## zirconium monophosphide (ZrP) [Fm-3m], at the r2SCAN equilibrium geometry
PBEsol + Boltzmann transport with a constant mean free path results
remark: the same calculation in r2SCAN missed its lab check
low-field Hall coefficient R0 at T = 295 K: -1.81 ×10⁻¹⁰ m³/C